* baddeleyite-type HfO2, fluorine-for-oxygen substitution adjacent to a vacancy on the oxygen sublattice, +1 charge state, on two oxygen sites, the first with 4 hafnium neighbors at 2.14–2.25 Å, the second with 3 at 2.04–2.14 Å: r²SCAN Bader effective charge of an individual Hf atom at a distance of 3.6 Å from the defect center 2.66 e, Bader effective charge of an individual O atom at a distance of 3.8 Å from the defect center -1.35 e, Bader effective charge of an individual O atom at a distance of 3.9 Å from the defect center -1.31 e, Bader effective charge of an individual O atom at a distance of 4.6 Å from the defect center -1.34 e, Bader effective charge of an individual O atom at a distance of 5.5 Å from the defect center -1.34 e